{"compound": "La2TaNbO8", "space_group": "P2, no. 3", "system": "+0.75% shear strain between [100] and [010]", "method": "PBEsol", "hole mass (harmonic mean over directions) [m_e]": 1.872, "energy relative to the unstrained cell [meV/atom]": 0.141, "shear stress [GPa]": 0.450}
{"compound": "CdB2O4", "space_group": "I4/m", "method": "mTASK", "hole mass (harmonic mean over directions) [m_e]": 1.601}
{"compound": "Tl4HClBr2", "space_group": "P2/m, no. 10", "method": "r2SCAN-L", "remark": "doubtful", "hole mass (harmonic mean over directions) [m_e]": 0.612}
{"compound": "La2CrAlO6", "space_group": "P4/mmm", "method": "mTASK", "remark": "not the ground state", "hole mass (harmonic mean over directions) [m_e]": 1.648, "largest spin moment on one atom [μB]": 2.944}
{"compound": "Fr4NaAg3S4", "space_group": "C2/m, no. 12", "system": "at 4 GPa", "method": "r²SCAN", "hole mass (harmonic mean over directions) [m_e]": 1.037}
{"compound": "chalcopyrite ZnGeP2", "space_group": "I-42d, no. 122", "system": "-1.5% biaxial strain in the (110) plane", "method": "GAM", "hole mass (harmonic mean over directions) [m_e]": 0.267, "energy relative to the unstrained cell [meV/atom]": 5.330, "mean in-plane stress, positive in tension [GPa]": -2.706, "measured": "unstrained ZnGeP2 (I-42d): hole mass 0.5 m_e (260 to 430 K, transport)"}
{"compound": "Xe", "space_group": "P6_3/mmc, no. 194", "system": "at 1.5 GPa", "method": "r2SCAN+D3(BJ)", "hole mass (harmonic mean over directions) [m_e]": 1.145}
{"compound": "ZnCdTe2", "space_group": "P-4m2, no. 115", "system": "+1.5% uniaxial strain along [110]", "method": "r2SCAN-L", "hole mass (harmonic mean over directions) [m_e]": 0.235}
{"compound": "LiNbIrTl", "space_group": "F-43m, no. 216", "method": "r²SCAN", "hole mass (harmonic mean over directions) [m_e]": 0.295, "shear modulus (Hill average) [GPa]": 56.83, "Young's modulus (Hill average) [GPa]": 152.7, "elastic constant C11 [GPa]": 209.6, "elastic constant C12 [GPa]": 138.9}
{"compound": "MnGeF4", "space_group": "R-3m, no. 166", "method": "r2SCAN+rVV10", "remark": "doubtful", "hole mass (harmonic mean over directions) [m_e]": 3.487}
{"compound": "C10H4Br2N4S4", "space_group": "P2_1/c, no. 14", "system": "at 3 GPa", "method": "TASK", "hole mass (harmonic mean over directions) [m_e]": 1.134}
{"compound": "CO2", "space_group": "Pbcn", "method": "r2SCAN+D3(BJ)", "remark": "doubtful", "hole mass (harmonic mean over directions) [m_e]": 3.048}
{"compound": "Te2Se", "space_group": "P6_3mc, no. 186", "system": "+1.5% uniaxial strain along [0001]", "method": "r2SCAN+D3(BJ)", "remark": "doubtful", "hole mass (harmonic mean over directions) [m_e]": 0.317}
{"compound": "LiRhSe2", "space_group": "P-3m1, no. 164", "system": "at 4 GPa", "method": "PBEsol", "remark": "doubtful: the gap is so narrow that the bands may be inverted", "hole mass (harmonic mean over directions) [m_e]": 0.415}
{"compound": "Sc2Al3P3S3", "space_group": "Pmm2, no. 25", "method": "N12", "remark": "doubtful", "hole mass (harmonic mean over directions) [m_e]": 1.484}
{"compound": "CsRb3Cd4O2Te4", "space_group": "P1, no. 1", "method": "PBEsol", "hole mass (harmonic mean over directions) [m_e]": 0.453}